Calculated properties

compound & case & theory & remark & vibrational frequency of P in the fixed host (lowest of three modes) [cm⁻¹] & vibrational frequency of P in the fixed host (middle of three modes) [cm⁻¹] & vibrational frequency of P in the fixed host (highest of three modes) [cm⁻¹] \\
\hline
adatom of phosphorus on the (100)-oriented iridium surface & 1.7 P/nm², most stable site & rev-vdW-DF2 & the real surface reconstructs, unlike this one; not fully relaxed & 234 & 235 & 290 \\